Computed values

DFT-HSE06 gives the neutral V_S defect in Ga2SSe2 (I4_1md) (30 atoms per supercell, pure elements as reference) a defect formation energy of 2.6 eV.

DFT-PBEsol gives the neutral V_Ag defect (next to 6 Ag and 6 Al) in Ag3Al5 (P2/m) (32-atom supercell, Ag-rich conditions) a defect formation energy of 0.8 eV.

DFT-r2SCAN gives the (010) facet of lapieite (CuNiSbS3) (11.1 Å thick film) a surface energy of 0.7 J/m².

SevenNet-0 (machine-learned potential) gives Ba2MgZnGe2 (C2/m) a G_Hill of 12.54 GPa, a VRH Young's modulus of 33.45 GPa, a highest Γ-point phonon frequency of the simulation cell of 220.5 cm-1, a mixing energy relative to BaZnGe and BaMgGe in the P63/mmc structure of 3.627 meV per atom, a ν (Hill average) of 0.334 and a longitudinal wave speed cL in a polycrystal of 3.272 km s⁻¹.

DFT-HSE06 gives the Ca_Mg defect (13-fold site) in Mg5Pd2Cu (Pbam) (1 in every 20 substituted) a substitution energy of 0.5 eV.

rVV10 predicts that a 2D form of UO2Br (Cmcm) (2-layer-thick film) has a maximum local spin moment of 0.863 μ_B.

DFT-PBEsol gives the Tl_In defect in SrPt4In (F-43m) (1 in every 4 substituted) an average DOS within approximately ±0.4 eV of the Fermi level of 0.397 states/eV per atom.

DFT-PBEsol predicts that the (110) surface of Pt5Ge (C2/m) (13.4 Å film) has a work function of 5.5 eV.